DFT results

Calculations on Y3PtPd2In3 (P31m) with r2SCAN+SOC yield a density of electronic states g(E) within roughly 0.4 eV on either side of the Fermi level of 0.619 states/eV per atom.

Calculations on a neutral Bi interstitial in Y6PdBi2 (P31m) (27-atom cell) with HISS (remark: doubtful: a label or description may not fit the structure that was computed) yield a density of electronic states g(E) within roughly 0.4 eV on either side of the Fermi level of 0.774 states/eV per atom.

With r²SCAN, we obtain for Cl at the S position (Cl$_{\mathrm{S}}$) in Fe$_{2}$SSe (P4mm, tetragonal) (1 in 8) (remark: doubtful) a density of electronic states g(E) within roughly 0.4 eV on either side of the Fermi level of 0.610 states/eV per atom.

With r2SCAN+rVV10, we obtain for a neutral Pt vacancy (next to 1 Mn and 11 Pt) in MnPt8 (I4/mmm) (27-atom cell) a density of electronic states g(E) within roughly 0.4 eV on either side of the Fermi level of 1.079 states/eV per atom, a spin polarization near E$_{F}$ of 16.70 % and a maximum site-projected spin moment of 4.154 μB.

Calculations on a Sr substitutional (Sr$_{\mathrm{Mo}}$) in body-centered cubic Mo (3.12% Sr) with HSE06 yield a density of electronic states g(E) within roughly 0.4 eV on either side of the Fermi level of 0.442 states/eV per atom.

Calculations on a neutral vacancy on the Ni sublattice (V$_{\mathrm{Ni}}$) in PdNi$_{3}$GeSi$_{3}$ (R3, rhombohedral) (32-atom cell) with r2SCAN-L (remark: doubtful: the average over energy may be far from the value at the Fermi level itself, and can even change the other way) yield a density of electronic states g(E) within roughly 0.4 eV on either side of the Fermi level of 0.395 states/eV per atom.

With AM05, we obtain for MoW6Al (C2/m) a density of electronic states g(E) within roughly 0.4 eV on either side of the Fermi level of 0.570 states/eV per atom.

With LDA, we obtain for N substituting for S in CuMn2S4 (Fd-3m) (12.5% N) a density of electronic states g(E) within roughly 0.4 eV on either side of the Fermi level of 0.556 states/eV per atom, a spin polarization near E$_{F}$ of -23.80 %, a net spin magnetic moment per cell of 9.724 μB and a maximum site-projected spin moment of 2.365 μB.

Calculations on Cr substituting for Mo (next to 6 Se) in a sheet of NbMo2Se4Te2 (1 in 6) with N12 (remark: doubtful: the cells may differ in a second way, such as a distortion that only some of them made, so their differences needn't come from the stated change) yield a density of electronic states g(E) within roughly 0.4 eV on either side of the Fermi level of 0.548 states/eV per atom.

Calculations on AuCuIn$_{2}$Sn$_{4}$ (P2/m, monoclinic) with WC yield a density of electronic states g(E) within roughly 0.4 eV on either side of the Fermi level of 0.438 states/eV per atom.

Calculations on a neutral vacancy on the Se sublattice (v$_{\mathrm{Se}}$) (site 3 of 4) in W$_{3}$VS$_{4}$Se$_{4}$ (P3m1, trigonal) (36-atom cell) with r2SCAN+D3(BJ) yield a density of electronic states g(E) within roughly 0.4 eV on either side of the Fermi level of 0.110 states/eV per atom, a spin polarization near E$_{F}$ of -41.56 %, a net spin magnetic moment per cell of 2.844 μB and a maximum site-projected spin moment of 0.964 μB.

Calculations on Sr$_{3}$Mg$_{2}$ (P4/mbm, tetragonal) with HSE06 yield a density of electronic states g(E) within roughly 0.4 eV on either side of the Fermi level of 0.883 states/eV per atom.

With GGA-PBEsol, we obtain for Re at the Si position (Re$_{\mathrm{Si}}$) in fluorite-type CoSi$_{2}$ (1 in 16) a density of electronic states g(E) within roughly 0.4 eV on either side of the Fermi level of 0.318 states/eV per atom.

With LDA, we obtain for SnSi$_{3}$C$_{2}$Ge$_{2}$ (Fmm2, orthorhombic) (remark: doubtful) a density of electronic states g(E) within roughly 0.4 eV on either side of the Fermi level of 0.229 states/eV per atom.

Calculations on a neutral vacancy on the N sublattice (V$_{\mathrm{N}}$) (4-fold site) in In$_{5}$AlN$_{2}$As$_{4}$ (P3m1, trigonal) (36-atom cell) with HSE06 yield a density of electronic states g(E) within roughly 0.4 eV on either side of the Fermi level of 0.129 states/eV per atom.

Calculations on Hf at the Nb position (Hf$_{\mathrm{Nb}}$) in NbMo (Pm$\bar{3}$m, cubic) (12.5% Hf) with vdW-DF-C09 yield a density of electronic states g(E) within roughly 0.4 eV on either side of the Fermi level of 0.807 states/eV per atom.

Calculations on a neutral interstitial O atom (O$_{\mathrm{i}}$) in Ag$_{2}$RhBr$_{6}$ (P$\bar{3}$1m, trigonal) (27-atom cell) with LDA yield a density of electronic states g(E) within roughly 0.4 eV on either side of the Fermi level of 0.666 states/eV per atom.

With GGA-PBEsol, we obtain for FeRh$_{4}$ (I4/mmm, tetragonal) (remark: not the ground state) a density of electronic states g(E) within roughly 0.4 eV on either side of the Fermi level of 1.327 states/eV per atom, a spin polarization near E$_{F}$ of 3.46 % and a maximum site-projected spin moment of 2.452 μB.

Calculations on PtAu$_{5}$Zn$_{2}$ (Pm, monoclinic) (close pair) with HSE06 yield a density of electronic states g(E) within roughly 0.4 eV on either side of the Fermi level of 0.279 states/eV per atom.

Calculations on Sr2MnO3F (P4/nmm) with r2SCAN+SOC (remark: not the ground state) yield a density of electronic states g(E) within roughly 0.4 eV on either side of the Fermi level of 0.139 states/eV per atom, a maximum site-projected spin moment of 3.611 μB and a magnitude of the largest atomic orbital magnetic moment of 0.022 μB.

Calculations on Zn at the Au position (Zn$_{\mathrm{Au}}$) in CaPd$_{2}$Au$_{4}$ (I4/mmm, tetragonal) (1 in 16) with HSE06 yield a density of electronic states g(E) within roughly 0.4 eV on either side of the Fermi level of 0.239 states/eV per atom.

With HSEsol, we obtain for a neutral vacancy on the Ti sublattice (V$_{\mathrm{Ti}}$) (6-fold site) in Ti$_{3}$C$_{2}$As (P6$_{3}$/mmc, hexagonal) (48-atom cell) a density of electronic states g(E) within roughly 0.4 eV on either side of the Fermi level of 0.335 states/eV per atom.

With N12, we obtain for a neutral vacancy on the Ag sublattice (V$_{\mathrm{Ag}}$) (site 2 of 5) in Ag$_{5}$In$_{3}$ (P3m1, trigonal) (32-atom cell) a density of electronic states g(E) within roughly 0.4 eV on either side of the Fermi level of 0.339 states/eV per atom.

With LDA, we obtain for MnIr$_{5}$Sn$_{6}$ (P321, trigonal) (far pair) a density of electronic states g(E) within roughly 0.4 eV on either side of the Fermi level of 0.557 states/eV per atom, a spin polarization near E$_{F}$ of -18.58 %, a net spin magnetic moment per cell of 6.285 μB and a maximum site-projected spin moment of 3.087 μB.